DFT results

Task: estimate the SevenNet-l3i5 (machine-learned potential) result for monoclinic GaAl₄P₂Sb₃ (space group Cm).
Answer: bulk modulus 57 GPa

Task: estimate the vdW-DF result for the (100) surface of CaNi2In2 (space group I4/mmm) (8.6 Å film).
Answer: DOS near EF (about ±0.2 eV) 0.675 states/eV per atom

Task: estimate the DFT (PBEsol) result for Li substituting for Pt in L12 MnPt₃ (1 out of 24).
Answer: DOS near EF (about ±0.4 eV) 0.862 states/eV per atom, spin polarization near the Fermi level 40.82 %, net μ_spin per cell 32.76 μB and largest local spin magnetic moment μ_spin 3.741 μB

Task: estimate the DFT (r2SCAN) result for orthorhombic Ni₇AgB₄ (space group Immm) (closely spaced impurity pair).
Answer: shortest Ag···Ag pair distance d_min 2.520 Å

Q: What does DFT (PBEsol) give for tetragonal Sr₄Mg₂In₆Al₇Cd (space group P4̄2m) (far configuration)?
A: The DOS near EF (about ±0.4 eV) is 0.290 states/eV per atom.

Q: What does DFT (r2SCAN) give for a neutral vacancy on the Nb sublattice in orthorhombic Sr₂LaNbN₄ (space group Pmn2₁) (32-atom simulation cell) (remark: doubtful)?
A: The computed max. energy gap near EF is 1.015 eV.

Task: estimate the DFT (r2SCAN) result for the tetragonal TaMo₈(100) surface (space group I4/mmm) (9.4 Å thick layer) (remark: doubtful).
Answer: DOS near EF (about ±0.2 eV) 0.913 states/eV per atom

Task: estimate the DFT (PBEsol) result for monoclinic Li₃CuAgO₄ (space group Cm) (remark: doubtful: the cell and its end members may not have kept one structure).
Answer: mixing enthalpy with respect to C2/m Li₃Cu₂O₄ and C2/m Li₃Ag₂O₄ 12.14 meV atom⁻¹

Task: estimate the DFT (PBEsol) result for orthorhombic Y₄RuSe₃ (space group Cmmm).
Answer: volume 23.4 Å³ per atom

Task: estimate the TM result for the trigonal BaIrGaO₆(112̄0) surface (space group P312) (10.4 Å thick layer) (remark: doubtful: it includes the strain energy of another functional's geometry).
Answer: surface energy σ 0.65 J/m2

Q: What does DFT (r2SCAN) give for a neutral vacancy on the Mg sublattice in orthorhombic MgZn₂Te₃ (space group Cmc2₁) (24-atom simulation cell)?
A: The mean radial displacement of the defect's first coordination shell (positive outward) is -0.134 Å and the maximum host-atom displacement is 0.195 Å.

Task: estimate the DFT (PBEsol) result for the cubic TiFe₂Al(110) surface (space group Fm3̄m) (4.1 Å thick layer) (remark: doubtful).
Answer: DOS near EF (about ±0.2 eV) 1.119 states/eV per atom, spin polarization near the Fermi level -60.03 % and largest local spin magnetic moment μ_spin 1.506 μB